## 2H-MoS2:Fe (P63/mmc, [Fe] = 7.7×10²⁰ cm⁻³, 4.17% of Mo sites), bulk, supercell with neutral dopants, fixed undoped r2SCAN+rVV10 lattice, Wyckoff site symmetry mm2, spin-orbit coupling omitted
TASK on r²SCAN+rVV10 geometries results
remark: not checked against measurements; another form is close in energy, and other methods may prefer it
Fe contribution to the conduction band minimum: 6.7 %
exchange splitting of the conduction band minimum (minority minus majority spin): -0.076 eV